First-principles data

Compound  Case  Method  Remark  Result
Mo(110), with half a layer of O in threefold hollows (2×1)  reaction Ru(tmm)(CO)3 → Ru(tmm)(CO)2* + CO* (Ru(tmm)(CO)3 = tricarbonyl(trimethylenemethane)ruthenium), 1.12 nm² cell, gas at 10 Pa  transition-state theory on r²SCAN+rVV10  this method missed its lab check on sticking probabilities; a lower, reacted state exists; the product can fall back, so it assumes a further step that takes 1 s  log10 of the site-normalised net rate (s⁻¹) at 150 °C, parallel reactions not considered -1.1; log10 of the site-normalised net rate (s⁻¹) at 250 °C, parallel reactions not considered -3.9; log10 of the site-normalised net rate (s⁻¹) at 350 °C, parallel reactions not considered -5.7; log10 of the site-normalised net rate (s⁻¹) at 450 °C, parallel reactions not considered -7.0
a-HfO2 (6.7 OH/nm²)  reaction C7H5O2* + H* → PhCOOH at a full inhibitor layer of benzoic acid (bound by PhCOOH + OH* → C7H5O2* + H2O; 5.0 per nm²), 1.19 nm² of surface per supercell  transition-state theory on r²SCAN+rVV10  this method missed its lab check on layers' densities and losses; one patch of a glass that a learned potential made; the loss may only thin the layer  log10 of the site-normalised net rate (s⁻¹) at 150 °C, parallel reactions not considered -1.1; log10 of the site-normalised net rate (s⁻¹) at 250 °C, parallel reactions not considered 2.8; log10 of the site-normalised net rate (s⁻¹) at 350 °C, parallel reactions not considered 5.5; log10 of the site-normalised net rate (s⁻¹) at 450 °C, parallel reactions not considered 7.3
disordered RuO2 layer on Ru(0001), with 3.8 OH per nm² (a model of ruthenium's native oxide)  reaction [C5H7O2]* + MoCl5 → Cl* + [C5H7O2]MoCl4* at a full inhibitor layer of acetylacetone (enol) (bound by Hacac + OH* → C5H7O2* + H2O; 2.5 per nm²), 1.57 nm² slab cell, gas phase at 10 Pa  transition-state theory on optB88-vdW//r²SCAN+rVV10  not checked against measurements; from a constrained structure, not a true saddle; its electronic state is in doubt; one patch of a glass that a learned potential made; the product can fall back, so it assumes a further step that takes 1 s; the top may be a constrained point on the way into the layer; with estimated vibrations  log10 of the site-normalised net rate (s⁻¹) at 250 °C, parallel reactions not considered -19.8; log10 of the site-normalised net rate (s⁻¹) at 400 °C, parallel reactions not considered -16.9; log10 of the site-normalised net rate (s⁻¹) at 550 °C, parallel reactions not considered -16.4
amorphous Al2O3 with 7.2 F per nm²  reaction Ru(dmbd)(CO)3 → Ru(dmbd)(CO)2* + CO (Ru(dmbd)(CO)3 = tricarbonyl(2,3-dimethylbutadiene)ruthenium), 1.11 nm² cell, gas at 10 Pa  transition-state theory on rev-vdW-DF2//r²SCAN+rVV10  this method missed its lab check on sticking probabilities; one patch of a glass that a learned potential made; the slab has a lower form  log10 of the site-normalised net rate (s⁻¹) at 150 °C, parallel reactions not considered -7.4; log10 of the site-normalised net rate (s⁻¹) at 250 °C, parallel reactions not considered -6.2; log10 of the site-normalised net rate (s⁻¹) at 350 °C, parallel reactions not considered -5.3; log10 of the site-normalised net rate (s⁻¹) at 450 °C, parallel reactions not considered -4.7